Simulation summary

La6Te4SO [C2/m] / BEEF-vdW / average volume per atom 29.8 Å^3/atom